{"formula": "(011̄2)-oriented Zr₆CI₁₂ surface", "sg": "#148", "xc": "r2SCAN meta-GGA", "surface energy [J m⁻²]": 0.1}
{"formula": "SrPrCuSe₃", "sg": "#62", "xc": "a photodiode's simulation (drift-diffusion, with HSE06's gap and AMSET on r²SCAN's bands)", "photodiode f_3dB [GHz]": 0.98, "efficiency-bandwidth product [GHz]": 0.98, "saturation photocurrent per unit area [A/cm²]": 63.9, "quantum efficiency at a wavelength of 355 nm [%]": 100}
{"formula": "Sr₂Au₃Bi", "sg": "#59", "xc": "r2SCAN meta-GGA", "shear modulus of elasticity [GPa]": 18, "Young's modulus (Y) [GPa]": 49}
{"formula": "SrZn₂O₃", "sg": "#36", "xc": "r²SCAN0", "calculated minimum vertical gap between the valence and conduction bands [eV]": 4.35, "density [g cm⁻³]": 5.27, "E_compound − E_competing phases [meV/atom]": 24}
{"formula": "Heusler Co₂ZrSn", "sg": "#225", "xc": "phonons alone in PBEsol, with the spins held in order, at 300 K", "intrinsic (phonon-limited) resistivity ρ at 300 K [uOhm cm]": 29.82, "phonon-limited electron mean free path at 300 K [nm]": 11.9}
{"formula": "Ta₃SiC", "sg": "#63", "xc": "r2SCAN meta-GGA", "intermediate-to-maximum principal plasma frequency ratio": 0.71, "solar absorption efficiency of a flat surface [%]": 43, "daylight transmittance at a film thickness of 200 nm [%]": 0.00, "negative of the ratio of the real to the imaginary part of the permittivity at 555 nm": 0.00, "reflectance at 555 nm [%]": 50, "polarization-dependent reflectance difference (555 nm) [points]": 4}
{"formula": "pyrite-type NiAs₂", "xc": "r2SCAN meta-GGA", "bulk modulus B0 [GPa]": 127}
{"formula": "NiNbO₄", "sg": "#109", "xc": "HSE06 hybrid DFT", "calculated minimum vertical gap between the valence and conduction bands [eV]": 2.14}